triclinic InGa6Sb7 [P1], Ga-site Cd (site 1 of 3), substitution level 1/12 | r²SCAN (remark: doubtful) | energy of substitution: 0.6 eV
Ti2GaC MAX phase [P63/mmc], Mg substituting for Ti, 1 in 16 | r²SCAN | energy of substitution: 2.4 eV
cubic V7Co [Im-3m], vanadium-site Zr (next to 8 V), substitution level 1/28 | BEEF-vdW (remark: doubtful: it includes the strain energy of another functional's geometry) | energy of substitution: 1.3 eV
cubic IrRh7 [Fm-3m], Ir-site Co, substitution level 1/4 | PBEsol | energy of substitution: 0.2 eV
hexagonal Sr3BSbO3 [P6_3/mmc], Sb-site Ge, substitution level 1/6 | r²SCAN | energy of substitution: 2.6 eV
InGaZnO4 [R3m], Nb substituting for Zn, 1 in 4 | r²SCAN+rVV10 | energy of substitution: 0.9 eV
tetragonal Ti2Rh2CoCuAl2 [P-4m2], Al-site Ge, substitution level 1/8 | SevenNet-0 (machine-learned potential) | energy of substitution: 0.7 eV
tetragonal Ta2MoZn [P4/mmm], Zn-site In, substitution level 1/8 | SG4 (remark: doubtful: it includes the strain energy of another functional's geometry) | energy of substitution: 0.5 eV
orthorhombic Ge2Si2C [Imm2], Si-site B (site 1 of 4), substitution level 1/20 | r²SCAN | energy of substitution: -0.5 eV
orthorhombic GeS2 [Fdd2], Ge-site Cd (site 1 of 2), substitution level 1/12 | N12 (remark: doubtful: it includes the strain energy of another functional's geometry) | energy of substitution: 1.5 eV
orthorhombic Mg2BiPO6 [Cmcm], O-site S (4-fold site), substitution level 1/24 | SevenNet-0 (machine-learned potential) | energy of substitution: 3.4 eV
rhombohedral Ag5Cu2 [R-3m], Ag-site Zn (site 1 of 3), substitution level 1/20 | PET-MAD-S 1.6 (machine-learned potential) | energy of substitution: -0.1 eV
MgCu2-type PuAl2, Pu-site Hf, substitution level 1/16 | PET-OMat-S (machine-learned potential) | energy of substitution: 0.3 eV
hexagonal Y4InSnC2 [P-6m2], In-site Si, substitution level 1/4 | vdW-DF2 (remark: doubtful: it includes the strain energy of another functional's geometry) | energy of substitution: 0.3 eV
orthorhombic Ni5Al3 [Cmmm], Ni-site Pt (next to 6 Al and 7 Ni), substitution level 1/20 | r²SCAN | energy of substitution: -0.7 eV
cubic TaFeCo4 [F-43m], Ta-site Sc, substitution level 1/4 | HSE06 | energy of substitution: -0.6 eV